{"formula": "Au2Al", "sg": "I4/mcm", "xc": "LDA", "E_form [eV atom⁻¹]": -0.29, "observed": "Au2Al (γ): formation enthalpy -104.7 kJ/mol"}
{"formula": "Ti2AgAl3", "sg": "Cmmm", "case": "+0.75% biaxial strain in the (010) plane", "xc": "PBEsol", "lowest zone-center optical phonon frequency (negative if imaginary) [cm^-1]": 115.0}
{"formula": "Hf2InC MAX phase", "sg": "P63/mmc", "case": "at 12 GPa", "xc": "r²SCAN", "DOS near E_F (about ±0.2 eV) [states/eV per atom]": 0.227}
{"formula": "Zr2Cu", "sg": "C2/m", "case": "at 7.5 GPa", "xc": "HSE06", "DOS near E_F (about ±0.2 eV) [states/eV per atom]": 0.676}
{"formula": "Al2CO", "sg": "P-4m2", "xc": "PBEsol", "electron effective mass [m0]": 0.25}
{"formula": "Bi3In6Te2Se", "sg": "C2/m", "xc": "PET-MAD-S 1.6 (machine-learned potential)", "mean atomic volume [A^3/atom]": 29.5}
{"formula": "Ni2WTi3", "sg": "P4/mmm", "case": "on the lattice of Ti3WIr2", "xc": "WC", "DOS near E_F (about ±0.2 eV) [states/eV per atom]": 1.214}
{"formula": "SrCaZnN2", "sg": "I4mm", "xc": "PBEsol", "calculated lowest direct bandgap [eV]": 0.883}
{"formula": "InCuMg2S4", "sg": "I-42m", "xc": "PBEsol", "electron effective mass [m0]": 0.18}
{"formula": "Sc3LuO6", "sg": "R-3", "xc": "PET-OMat-S (machine-learned potential)", "elastic stiffness coefficient c44 [GPa]": 56.01, "Poisson's ratio from the Hill-averaged bulk and shear moduli": 0.270, "polycrystalline longitudinal elastic wave velocity v_l [km/s]": 6.730, "S-wave velocity of the polycrystalline material [km/s]": 3.777, "θ_D from elastic constants [K]": 530.8}
{"formula": "InGaY2N4", "sg": "R3m", "case": "+3.6% uniaxial strain along [11-20], other dimensions held", "xc": "PBEsol", "remark": "doubtful", "mean high-frequency relative permittivity": 8.030, "n_∞ (orientational average)": 2.834}
{"formula": "ZrSn2Te6", "sg": "P-31m", "xc": "LDA", "lowest zone-center optical phonon frequency (negative if imaginary) [cm^-1]": 21.02}
{"formula": "Ba2RaSe3", "sg": "P-3m1", "xc": "PBEsol", "remark": "doubtful: it relaxed to a cell whose proportions differ from the given one's by over 8%", "mean atomic volume [A^3/atom]": 36.2}
{"formula": "TiTaNi2Al4", "sg": "Pmm2", "case": "-2% uniaxial strain along [001]", "xc": "r²SCAN", "calculated bandgap energy [eV]": 0.00}
{"formula": "Al2WNbTi2", "sg": "I4mm", "xc": "r2SCAN-L", "mean atomic volume [A^3/atom]": 16.3}
{"formula": "GaInN2", "sg": "P-4m2", "xc": "r²SCAN", "crystal density [g/cm3]": 6.576, "average distance from each atom to its closest neighbor [angstrom]": 2.020, "mean interatomic distance between gallium and its 4 nearest neighbouring atoms [angstrom]": 1.978, "mean interatomic distance between indium and its 4 nearest neighbouring atoms [angstrom]": 2.145}